First-principles data

r2SCAN meta-GGA run on Sr3Zn8In3 (space group Immm) finished: states at the Fermi level = 0.40 per eV per atom
r2SCAN meta-GGA run on Pd-Cu-Zn compound PdCu2Zn3 (space group P4/mmm, tetragonal) finished: colour CIELAB (L*) = 89, colour CIELAB (a*) = 4, colour CIELAB (b*) = 19, colour CIELAB (C*) = 20